Computed values

SrWTeO6 (P-421m); r²SCAN; D_calc: 5.94 g/cm^3; energy relative to competing phases: 115 meV/atom; cohesive energy per atom: 5.39 eV/atom
EuSi₂O₅ (No. 15); GGA-PBE; D_calc: 5.44 g/cm^3; energy relative to competing phases: 152 meV/atom; cohesive energy per atom: 6.06 eV/atom; electronic density of states at the Fermi level N(EF): 0.07 per eV per atom
TlAsO2 (Cc); r2SCAN+rVV10; D_calc: 6.95 g/cm^3; cohesive energy per atom: 3.93 eV/atom
NpRh₂Al₂ (No. 139); GGA-PBE; D_calc: 9.21 g/cm^3; energy relative to competing phases: 313 meV/atom; cohesive energy per atom: 5.25 eV/atom; electronic density of states at the Fermi level N(EF): 1.57 per eV per atom
Cs₂AgHgF₆ (No. 139); r2SCAN+rVV10; D_calc: 6.21 g/cm^3; energy relative to competing phases: 5 meV/atom; cohesive energy per atom: 3.26 eV/atom
BaSrCl4 (P-6); r2SCAN+rVV10; D_calc: 3.79 g/cm^3; energy relative to competing phases: 4 meV/atom; cohesive energy per atom: 4.55 eV/atom
LiLa₃NI₃ (No. 162); r2SCAN+rVV10; D_calc: 5.90 g/cm^3; cohesive energy per atom: 4.32 eV/atom
ScRu₂Al (No. 225); GGA-PBE; D_calc: 7.57 g/cm^3; energy relative to competing phases: 31 meV/atom; cohesive energy per atom: 5.81 eV/atom; electronic density of states at the Fermi level N(EF): 1.11 per eV per atom
K₂SbBr₆ (No. 14); r2SCAN+rVV10; D_calc: 3.88 g/cm^3; energy relative to competing phases: -8 meV/atom; cohesive energy per atom: 2.72 eV/atom; electronic density of states at the Fermi level N(EF): 0.53 per eV per atom
Li7Sn (R-3m); GGA-PBE; D_calc: 1.85 g/cm^3; cohesive energy per atom: 2.01 eV/atom; electronic density of states at the Fermi level N(EF): 0.29 per eV per atom
RbLi₂Br₃ (No. 36); r2SCAN+rVV10; D_calc: 3.31 g/cm^3; cohesive energy per atom: 3.21 eV/atom
CsSnCl₃ (cesium tin chloride) (No. 160); r2SCAN+rVV10; D_calc: 3.50 g/cm^3; cohesive energy per atom: 3.33 eV/atom; vs measured: CsSnCl3 (monoclinic, P21/c): density 3.46 g/cm³ (single crystal, X-ray density)